First-principles data

[r2SCAN meta-GGA] MnFe2CoNi2 (P4/mmm), (110) slab, 6.9 Å slab: magnetic moment = 2.15 μ_B/atom
[r2SCAN meta-GGA] Rb2AgNiF6 (Fm-3m), (110) slab, 11.9 Å slab: magnetic moment = 0.10 μ_B/atom
[HSE06 hybrid DFT] Cs2LiCrBr6 (P-3m1), (10-10) surface, 6.4 Å film: magnetic moment = 0.30 μ_B/atom
[HSE06 hybrid DFT] KVH2Cl2 (P4/mmm): magnetic moment = 0.33 μ_B/atom
[SCAN] Ni9Hf4Ti5 (P31m): magnetic moment = 0.12 μ_B/atom
[PBEsol+U] CsVI3 (P6_3/mmc), (10-10) slab, 13.8 Å slab (remark: not the ground state): magnetic moment = 0.60 μ_B/atom
[optB88-vdW] Co2Al (Cmmm): magnetic moment = 0.62 μ_B/atom
[r2SCAN+D3(BJ)] KOsOBr4 (C2/m), sheet, 1-layer slab (remark: doubtful): magnetic moment = 0.00 μ_B/atom
[HLE16] Rb3Mn2Br7 (I4/mmm) (remark: not the ground state): magnetic moment = 0.83 μ_B/atom
[DFT (PBEsol)] Y2RuFe3 (P6_3/mmc), (10-10) slab, 8.7 Å slab: magnetic moment = 0.94 μ_B/atom
[PBEsol+U] V3PO7, (11-20) film, ca. 8 Å thick, in the ordered crystal's own setting: magnetic moment = 0.55 μ_B/atom
[SCAN] TaNbCo4Ga2 (P4/mmm): magnetic moment = 0.50 μ_B/atom
[r2SCAN meta-GGA] CoPt5Ni6 (Immm), (001) surface, 11.2 Å film: magnetic moment = 0.76 μ_B/atom
[HSE06 hybrid DFT] LaMn2GeSi (I4mm), (100) slab, 8.0 Å slab: magnetic moment = 1.41 μ_B/atom
[MS1] Pt2Ni3 (Pm): magnetic moment = 0.68 μ_B/atom
[HSE06 hybrid DFT] Ag2CrGaF8 (Cmmm): magnetic moment = 0.25 μ_B/atom